DFT results

Calculations on an O atom (bonded to 3 In and 1 Zn; 3.15 Å from the defect) at interstitial H (charge +1; as a hydroxyl; nearest metals Zn at 2.3 Å, Zn at 2.4 Å, In at 2.4 Å, Zn at 2.4 Å and In at 2.8 Å) in amorphous oxide of In and Zn in the atomic ratio 1:2 with r2SCAN meta-GGA (remark: not checked against measurements; a learned potential made the glass; without the cell's charged background, about 0.2 eV higher per unit of positive charge; with the core hole its sign may differ) yield an initial-state chemical shift of the O 1s binding energy from its mean in the defect-free film of 0.22 eV and an O 1s binding energy shift without final-state effects, relative to the same atom in the absence of the defect of 0.23 eV. Calculations on an O atom (bonded to 1 In and 2 Ga; 3.15 Å from the defect) at interstitial H (charge +1; as a hydroxyl; nearest metals Ga at 2.4 Å, In at 2.7 Å, In at 2.8 Å, Ga at 3.1 Å and Ga at 3.3 Å) in amorphous oxide of In and Ga in the atomic ratio 1:1 with r2SCAN meta-GGA (remark: not checked against measurements; a learned potential made the glass; without the cell's charged background, about 0.2 eV higher per unit of positive charge; with the core hole its sign may differ) yield an initial-state chemical shift of the O 1s binding energy from its mean in the defect-free film of 0.21 eV and an O 1s binding energy shift without final-state effects, relative to the same atom in the absence of the defect of 0.32 eV. With r2SCAN meta-GGA, we obtain for an O atom (bonded to 2 Ga and 1 Zn; 2.80 Å from the defect) at an O vacancy holding one H (charge +1; as H on metal; the missing O was bonded to 2 In and 1 Ga; nearest metals Ga at 1.8 Å, In at 2.3 Å, In at 2.4 Å, Ga at 3.3 Å and In at 3.4 Å) in low-density amorphous InGaZnO4 (5.24 g/cm³) (remark: not checked against measurements; a learned potential made the glass; without the cell's charged background, about 0.2 eV higher per unit of positive charge; with the core hole its sign may differ) an initial-state chemical shift of the O 1s binding energy from its mean in the defect-free film of 0.10 eV and an O 1s binding energy shift without final-state effects, relative to the same atom in the absence of the defect of 0.17 eV. Calculations on an O atom (bonded to 2 In, 1 Ga and 1 Zn; 2.50 Å from the defect) at interstitial H (charge -1; as H on metal; nearest metals Ga at 1.9 Å, In at 2.0 Å, Zn at 2.5 Å, In at 3.0 Å and In at 3.1 Å) in amorphous In-Ga-Zn oxide (In:Ga:Zn = 2:1:1) with r2SCAN meta-GGA (remark: not checked against measurements; a learned potential made the glass; usually not the lowest form at this charge; without the cell's charged background, about 0.2 eV higher per unit of positive charge; with the core hole its sign may differ) yield an initial-state chemical shift of the O 1s binding energy from its mean in the defect-free film of 0.57 eV and an O 1s binding energy shift without final-state effects, relative to the same atom in the absence of the defect of -0.16 eV. With r2SCAN meta-GGA, we obtain for an O atom (bonded to 1 Ga and 2 Zn; 3.56 Å from the defect) at interstitial H (charge +1; as a hydroxyl; nearest metals Zn at 2.4 Å, Zn at 2.6 Å, Zn at 2.6 Å, Zn at 3.0 Å and Ga at 3.0 Å) in amorphous oxide of Ga and Zn in the atomic ratio 1:5 (remark: not checked against measurements; a learned potential made the glass; without the cell's charged background, about 0.2 eV higher per unit of positive charge; with the core hole its sign may differ) an initial-state chemical shift of the O 1s binding energy from its mean in the defect-free film of -0.28 eV and an O 1s binding energy shift without final-state effects, relative to the same atom in the absence of the defect of 0.29 eV. Calculations on an O atom (bonded to 1 In and 3 Zn; 3.38 Å from the defect) at an O vacancy (charge +2; the missing O was bonded to 1 In, 1 Ga and 2 Zn; nearest metals In at 2.2 Å, Zn at 2.6 Å, Zn at 2.8 Å, Ga at 2.9 Å and Zn at 3.0 Å) in a-InGaZnO (In:Ga:Zn = 5:1:6) with r2SCAN meta-GGA (remark: not checked against measurements; a learned potential made the glass; the structure isn't a minimum in HSE06; without the cell's charged background, about 0.2 eV higher per unit of positive charge; with the core hole its sign may differ) yield an initial-state chemical shift of the O 1s binding energy from its mean in the defect-free film of 0.17 eV and an O 1s binding energy shift without final-state effects, relative to the same atom in the absence of the defect of 0.19 eV. Calculations on an O atom (bonded to 4 In; 2.93 Å from the defect) at an O vacancy holding one H (charge +1; as H on metal; the missing O was bonded to 3 In and 1 Zn; nearest metals Zn at 2.0 Å, In at 2.2 Å, In at 2.5 Å, In at 2.5 Å and In at 3.6 Å) in a-InGaZnO (In:Ga:Zn = 3:1:2) with r2SCAN meta-GGA (remark: not checked against measurements; a learned potential made the glass; without the cell's charged background, about 0.2 eV higher per unit of positive charge; with the core hole its sign may differ) yield an initial-state chemical shift of the O 1s binding energy from its mean in the defect-free film of 0.34 eV and an O 1s binding energy shift without final-state effects, relative to the same atom in the absence of the defect of 0.22 eV. Calculations on an O atom (bonded to 3 Ga; 3.90 Å from the defect) at interstitial H (charge -1; as a hydroxyl; nearest metals Ga at 2.4 Å, Ga at 2.6 Å, Ga at 2.7 Å, Ga at 2.8 Å and Ga at 2.9 Å) in Ga2O3 (amorphous) with r2SCAN meta-GGA (remark: not checked against measurements; a learned potential made the glass; metals trap two of the electrons, and in HSE06 such forms are almost never as stable as charge +1; includes a lasting rearrangement of the glass; without the cell's charged background, about 0.2 eV higher per unit of positive charge; with the core hole its sign may differ) yield an initial-state chemical shift of the O 1s binding energy from its mean in the defect-free film of 0.08 eV and an O 1s binding energy shift without final-state effects, relative to the same atom in the absence of the defect of 0.04 eV. Calculations on an O atom (bonded to 3 In and 1 Zn; 2.46 Å from the defect) at an O vacancy (charge +2; the missing O was bonded to 2 In, 1 Ga and 1 Zn; nearest metals Ga at 2.1 Å, Zn at 2.4 Å, In at 2.4 Å, In at 2.6 Å and Ga at 3.2 Å) in amorphous In-Ga-Zn oxide (In:Ga:Zn = 2:1:2) with r2SCAN meta-GGA (remark: not checked against measurements; a learned potential made the glass; without the cell's charged background, about 0.2 eV higher per unit of positive charge; with the core hole its sign may differ) yield an initial-state chemical shift of the O 1s binding energy from its mean in the defect-free film of 0.43 eV and an O 1s binding energy shift without final-state effects, relative to the same atom in the absence of the defect of 0.32 eV. Calculations on an O atom (bonded to 1 In and 3 Zn; 2.71 Å from the defect) at an O vacancy (charge +2; the missing O was bonded to 3 In; nearest metals In at 1.9 Å, In at 2.1 Å, In at 2.6 Å, Zn at 2.9 Å and Zn at 3.3 Å) in amorphous oxide of In and Zn in the atomic ratio 1:1 with r2SCAN meta-GGA (remark: not checked against measurements; a learned potential made the glass; without the cell's charged background, about 0.2 eV higher per unit of positive charge; with the core hole its sign may differ) yield an initial-state chemical shift of the O 1s binding energy from its mean in the defect-free film of 0.19 eV and an O 1s binding energy shift without final-state effects, relative to the same atom in the absence of the defect of 0.22 eV. Calculations on an O atom (bonded to 2 In and 2 Zn; 2.93 Å from the defect) at an O vacancy holding one H (charge +1; as H on metal; the missing O was bonded to 3 In and 1 Zn; nearest metals In at 2.0 Å, In at 2.2 Å, Zn at 2.3 Å, In at 2.4 Å and Zn at 3.2 Å) in a-InGaZnO (In:Ga:Zn = 4:1:1) with r2SCAN meta-GGA (remark: not checked against measurements; a learned potential made the glass; without the cell's charged background, about 0.2 eV higher per unit of positive charge; with the core hole its sign may differ) yield an initial-state chemical shift of the O 1s binding energy from its mean in the defect-free film of -0.23 eV and an O 1s binding energy shift without final-state effects, relative to the same atom in the absence of the defect of 0.22 eV. With r2SCAN meta-GGA, we obtain for an O atom (bonded to 3 Ga; 3.42 Å from the defect) at interstitial H (charge -1; as a hydroxyl; nearest metals Ga at 2.6 Å, Ga at 2.6 Å, Ga at 2.7 Å, Ga at 2.8 Å and Ga at 2.8 Å) in amorphous In-Ga oxide (In:Ga = 1:5) (remark: not checked against measurements; a learned potential made the glass; metals trap two of the electrons, and in HSE06 such forms are almost never as stable as charge +1; includes a lasting rearrangement of the glass; without the cell's charged background, about 0.2 eV higher per unit of positive charge; with the core hole its sign may differ) an initial-state chemical shift of the O 1s binding energy from its mean in the defect-free film of -0.24 eV and an O 1s binding energy shift without final-state effects, relative to the same atom in the absence of the defect of -0.07 eV. With r2SCAN meta-GGA, we obtain for an O atom (neighbours Ga at 1.85 Å (which has 4 O), Ga at 1.96 Å (4 O), In at 2.11 Å (6 O); 3.69 Å from the defect) at interstitial H (charge -1; as H on metal; nearest metals Zn at 1.6 Å, Ga at 1.8 Å, In at 3.1 Å, Ga at 3.2 Å and Ga at 3.2 Å) in a-InGaZnO (In:Ga:Zn = 1:2:1) (remark: not checked against measurements; a learned potential made the glass; usually not the lowest form at this charge; without the cell's charged background, about 0.2 eV higher per unit of positive charge; with the core hole its sign may differ) an initial-state chemical shift of the O 1s binding energy from its mean in the defect-free film of -0.74 eV and an O 1s binding energy shift without final-state effects, relative to the same atom in the absence of the defect of -0.64 eV. Calculations on an O atom (bonded to 2 In, 1 Ga and 1 Zn; 3.10 Å from the defect) at an O vacancy (charge +2; the missing O was bonded to 2 In and 2 Zn; nearest metals Zn at 2.3 Å, In at 2.6 Å, Zn at 2.8 Å, In at 2.8 Å and Ga at 3.1 Å) in a-InGaZnO (In:Ga:Zn = 5:1:3) with r2SCAN meta-GGA (remark: not checked against measurements; a learned potential made the glass; includes a lasting rearrangement of the glass; without the cell's charged background, about 0.2 eV higher per unit of positive charge; with the core hole its sign may differ) yield an initial-state chemical shift of the O 1s binding energy from its mean in the defect-free film of 0.18 eV and an O 1s binding energy shift without final-state effects, relative to the same atom in the absence of the defect of 0.16 eV. With r2SCAN meta-GGA, we obtain for an O atom (bonded to 3 In and 1 Zn; 2.90 Å from the defect) at interstitial H (charge +1; as a hydroxyl; nearest metals Zn at 2.4 Å, In at 2.4 Å, Zn at 2.6 Å, Ga at 2.7 Å and Zn at 2.9 Å) in a-InGaZnO (In:Ga:Zn = 2:2:1) (remark: not checked against measurements; a learned potential made the glass; without the cell's charged background, about 0.2 eV higher per unit of positive charge; with the core hole its sign may differ) an initial-state chemical shift of the O 1s binding energy from its mean in the defect-free film of -0.03 eV and an O 1s binding energy shift without final-state effects, relative to the same atom in the absence of the defect of -0.03 eV. With r2SCAN meta-GGA, we obtain for an O atom (bonded to 3 In; 3.28 Å from the defect) at interstitial H (charge +1; as a hydroxyl; nearest metals In at 2.6 Å, In at 2.7 Å, In at 2.7 Å, In at 2.8 Å and In at 3.0 Å) in amorphous oxide of In and Zn in the atomic ratio 5:1 (remark: not checked against measurements; a learned potential made the glass; without the cell's charged background, about 0.2 eV higher per unit of positive charge; with the core hole its sign may differ) an initial-state chemical shift of the O 1s binding energy from its mean in the defect-free film of 0.03 eV and an O 1s binding energy shift without final-state effects, relative to the same atom in the absence of the defect of 0.09 eV.